DFT results

| Formula | Case | Functional | Remark | Harmonic wavenumber [cm-1] |
|---|---|---|---|---|
| α-cristobalite SiO₂(101) with a single-silanol density of 4.9 nm⁻² | band of the O-H stretch of weakly hydrogen-bonded OH bonded to Si (the lower in wavenumber of 2 such; one mode per cell) at the reacting site before the step O-MoCl4* + H2O → O-MoCl3(OH)* + HCl (earlier: MoCl5 binds at O-H and loses Cl as HCl), 1.6 nm² cell | PBEsol | such values missed their lab check in r2SCAN+rVV10 | 3428 |